Computed values

LaNiSbO6 [P312] | r²SCAN | bulk modulus B0 153 GPa
Ti₄GeN₃ [P6₃/mmc] | r2SCAN+rVV10 | shear modulus of elasticity 144 GPa | elastic modulus (E) 358 GPa
RbLuF4 [P21/c] | r²SCAN | average volume per atom 17 Å³ per atom
CaTi₂SnO₆ [P2₁/m] | r2SCAN with the gap of HSE06, with independent particles | 633 nm k value of the film 0.01 | index of refraction of the film at 633 nm 2.72
Ba₄IrO₆ [R3̄c] | r²SCAN | ρ_calc 7.25 g/cm3 | decomposition energy ΔEd (compound minus competing phases) -9 meV per atom | crystal binding energy relative to isolated atoms 5.32 eV atom⁻¹
L-SbOF [Pnma] | r²SCAN | ρ_calc 5.13 g/cm3 | decomposition energy ΔEd (compound minus competing phases) -8 meV per atom | crystal binding energy relative to isolated atoms 3.97 eV atom⁻¹
Pt₆Si₅ [P2₁/m], (101̄) facet | r²SCAN | surface energy γ 1.7 J/m2
BeSi₃B₂₁P₃ [Pm] | r²SCAN | calculated Eg 1.4 eV
ZrCoBi [F-43m] | perturbation theory (r2SCAN) | electronic contribution to the dielectric constant as entered in AMSET 18.6
BaThFe₆Ir₂Sb₂₄ [R3̄] | r²SCAN | ρ_calc 8.56 g/cm3 | decomposition energy ΔEd (compound minus competing phases) 48 meV per atom | crystal binding energy relative to isolated atoms 3.48 eV atom⁻¹
CaMgSn₂S₄ [R3̄m] | HSE | calculated direct band gap 1.57 eV | calculated electronic band gap Eg with SOC included 1.48 eV
TaRe2Al [Fm-3m] | r²SCAN | calculated Eg 0.0 eV
Be₂Al₂O₅ [C222₁] | r²SCAN | ρ_calc 3.53 g/cm3 | decomposition energy ΔEd (compound minus competing phases) 150 meV per atom | crystal binding energy relative to isolated atoms 6.25 eV atom⁻¹
ZrTiRu₂Rh₂Al₂ [P4̄m2], temperature: 300 | r²SCAN (remark: without scattering by electrons) | r2SCAN Boltzmann-transport lattice thermal conductivity κl along the best-conducting direction at room temperature 20.50 W/mK | average lattice thermal conductivity κL at room temperature without isotope scattering (Boltzmann transport equation, r2SCAN) 21.88 W/mK | κph,a (300 K, r2SCAN BTE) 20.19 W/mK | lattice thermal conductivity along the b axis at room temperature (BTE, r2SCAN) 20.19 W/mK | c-axis lattice thermal conductivity at room temperature from the Boltzmann transport equation with r2SCAN 20.50 W/mK
Sr₇Ge₅N₄ [P2₁/m] | r2SCAN+rVV10 | magnetization M 0.0 Bohr magnetons per atom
NiPtS₂Br₂ [R3̄m] | r2SCAN+rVV10 | ρ_calc 6.23 g/cm3 | decomposition energy ΔEd (compound minus competing phases) 10 meV per atom | crystal binding energy relative to isolated atoms 3.92 eV atom⁻¹
Ca₂V₂O₇ [Ima2] | a learned potential, harmonic, on a structure that the potential relaxed and DFT didn't | minimum optical mode frequency at Γ from a machine-learning force field (MLFF, imaginary modes negative) 57 cm-1 | highest Γ-point phonon frequency without LO-TO splitting (machine-learning potential) 917 cm-1 | MLIP-predicted frequency of the softest cell-doubling mode (negative for an unstable mode) 25 cm-1 | MLIP minimum phonon frequency ω_min (negative if imaginary, otherwise 0) 0 cm-1 | maximum phonon frequency (machine-learning potential) 931 cm-1 | average vibrational frequency calculated with a machine-learned force field 380 cm-1
Cs₄Te₃SeS₂ [P1], (101̄) facet | r2SCAN+rVV10 | surface energy γ 0.3 J/m2
K₄GeTe₄ [P4̄3n], (211) facet | r2SCAN+rVV10 | surface energy γ 0.3 J/m2
CaAlB₃O₇ [Pc] | r²SCAN (remark: without LO-TO splitting) | maximum zone-center phonon frequency (no LO-TO splitting) 1198 cm-1
YTiSbO₆ [P312] | a learned potential, harmonic, on a structure that the potential relaxed and DFT didn't | minimum optical mode frequency at Γ from a machine-learning force field (MLFF, imaginary modes negative) 112 cm-1 | highest Γ-point phonon frequency without LO-TO splitting (machine-learning potential) 707 cm-1 | MLIP-predicted frequency of the softest cell-doubling mode (negative for an unstable mode) 55 cm-1 | MLIP minimum phonon frequency ω_min (negative if imaginary, otherwise 0) 0 cm-1 | maximum phonon frequency (machine-learning potential) 814 cm-1 | average vibrational frequency calculated with a machine-learned force field 391 cm-1
Ba₃Al₂Sb₄ [Pnnm] | r²SCAN | average volume per atom 37 Å³ per atom
PdSe [P4₂/m], temperature: 300, grain: 50 | r²SCAN (remark: without scattering by electrons) | r2SCAN Boltzmann-transport lattice thermal conductivity κl along the best-conducting direction at room temperature 10.00 W/mK | average lattice thermal conductivity κL at room temperature without isotope scattering (Boltzmann transport equation, r2SCAN) 9.31 W/mK | κph,a (300 K, r2SCAN BTE) 10.00 W/mK | lattice thermal conductivity along the b axis at room temperature (BTE, r2SCAN) 10.00 W/mK | c-axis lattice thermal conductivity at room temperature from the Boltzmann transport equation with r2SCAN 7.24 W/mK
Bi₂SeS₂ [R3̄m] | r2SCAN+rVV10 | vdW-corrected r2SCAN phonon thermal conductivity κph in the direction of best heat conduction at room temperature 3.1 W/mK
B2O3 [Imm2], (010) surface | r²SCAN | ionisation energy 8.2 eV
SrGeN₂ [P2₁/c] | r2SCAN with the gap of HSE06, with independent particles | 193 nm k value of the film 1.15 | index of refraction of the film at 193 nm 2.72
BeAl₂SiAs₄ [I4̄], temperature: 300 | r²SCAN | c-axis lattice thermal conductivity at room temperature from the Boltzmann transport equation with r2SCAN 75.60 W/mK
AgScSe₂ [R3m] | r2SCAN+rVV10 | magnetization M 0.0 Bohr magnetons per atom
Ta₄CoSi [Cmmm] | r²SCAN | room-temperature resistivity 140 uOhm cm
HfTaO3N [P21], (101) surface | r²SCAN | surface energy γ 1.7 J/m2
RbGaSi₇Te₁₂ [P1] | HSE | formation energy from the elements -0.3 eV atom⁻¹
HfIr₃H [P4/mmm] | r²SCAN | ρ_calc 19.78 g/cm3 | decomposition energy ΔEd (compound minus competing phases) 83 meV per atom | crystal binding energy relative to isolated atoms 6.61 eV atom⁻¹ | electronic DOS g(EF) 0.26 per eV per atom